Computed values

At the PBEsol level, VCs2I3F in Immm, no. 71 (under uniaxial strain of +2% in the [010] direction) shows a cell volume per atom of 35 Å3/atom.

At the vdW-DF3-opt1 level, gallium(II) oxide in Imm2, no. 44 (under uniaxial strain of +1% in the [010] direction) shows a cell volume per atom of 15 Å3/atom.

According to rigid-ion Morse (force field), GeSnO4 in Pmmm has a cell volume per atom of 11 Å3/atom.

At the HISS+SOC level, LaRu2SiAs in I4mm (at 6 GPa) shows a cell volume per atom of 17 Å3/atom.

At the TM level, HfGa2Al in I4/mmm shows a cell volume per atom of 16 Å3/atom.

At the PBEsol level, ZnRu2Cr in Fm-3m, no. 225 (pressure: 10 GPa) shows a cell volume per atom of 12 Å3/atom.

At the LDA level, VTiZr2As2 in Immm, no. 71 shows a cell volume per atom of 16 Å3/atom.

According to HSE06, Nb2TiC2 in Immm, no. 71 has a cell volume per atom of 13 Å3/atom.

At the MACE-MPA-0 (machine-learned potential) level, Nb2Os in P-3m1 shows a cell volume per atom of 17 Å3/atom.

According to LDA, Ag2Au2Al in C2/m has a cell volume per atom of 16 Å3/atom.

According to vdW-DF2, GaIn2Te3 in P-3m1, no. 164 ((0001) biaxial strain, ε = +2%) has a cell volume per atom of 35 Å3/atom.

According to HSE06, Ru3Zr5 in P4/mmm, no. 123 (under uniaxial strain of -0.75% in the [110] direction) has a cell volume per atom of 18 Å3/atom.

At the r²SCAN+D3(BJ) level, LaHS2 in P21/m, no. 11 shows a cell volume per atom of 22 Å3/atom.

At the SevenNet-0 (machine-learned potential) level, V2WC2 in R-3m, no. 166 shows a cell volume per atom of 11 Å3/atom.

According to HSE06, GaCuPdLa in R3m, no. 160 has a cell volume per atom of 21 Å3/atom.

At the PBEsol level, AlNO4 in I-4, no. 82 shows a cell volume per atom of 11 Å3/atom.